Simulation summary

ωB97M-V//ωB97X-D3(BJ) run on gas-phase dissociation FeCpEt(CO)2⁺ → FeCpEt(CO) + CO⁺ (remark: not checked against measurements; a ground state's spin is unsure) finished: dissociation energy at 0 K = 8.19 eV
ωB97M-V//ωB97X-D3(BJ) run on gas-phase dissociation Co(MeCp)(C4H6)⁺ → Co(C4H6) + MeCp⁺, ligand: butadiene (remark: not checked against measurements; the double hybrid and the other functionals disagree; a ground state's spin is unsure) finished: dissociation energy at 0 K = 5.54 eV